Computed values

## intermetallic Y4Ni2Ru2Ga in Cm
optB88-vdW results
remark: doubtful: it includes the strain energy of another functional's geometry
ΔE_mix vs. C2/m Y4Ni4Ga and C2/m Y4Ru4Ga: -27.30 meV/atom

## intermetallic Y4NiRu3Ga in Cm
mBEEF results
remark: doubtful: it includes the strain energy of another functional's geometry
ΔE_mix vs. C2/m Y4Ni4Ga and C2/m Y4Ru4Ga: -0.459 meV/atom